DFT results

amorphous SiO₂ surface bearing 4.1 Si-CH₃ groups per square nanometer, etch step (*O)3Si(CH3) + HF(g) + NH3(g) → (*O)3SiF + CH4(g) + NH3(g) (HF replacing CH3, with NH3 as the proton's relay), Si center with bond distances of 1.62, 1.64 and 1.67 Å to O and 1.85 Å to C before reaction, 1.85 Å bond cleaved, 1.45 nm² simulation cell / r2SCAN+rVV10 (remark: this method missed its lab check on barriers; a lower path may exist; may include the release of crowding strain; one patch of a glass that a learned potential made; one site of one small amorphous model) / activation barrier (from the adsorbed state) 2.10 eV / transition-state energy (relative to the separated reactants) 0.96 eV / reverse barrier (from the adsorbed products) 3.09 eV
otherwise H-covered Si(110), reaction SiH2Cl2(g) → SiH2Cl* + Cl* (dissociative adsorption) at two bonded surface atoms (bare Si and bare Si), 1.25 nm² cell / HSE06-D3(BJ)//r2SCAN+rVV10 (remark: r2SCAN+rVV10 missed its lab check on barriers) / activation barrier (from the adsorbed state) 0.03 eV / transition-state energy (relative to the separated reactants) -0.50 eV / reverse barrier 1.96 eV / overall barrier (largest rise from any state to a later one) 0.03 eV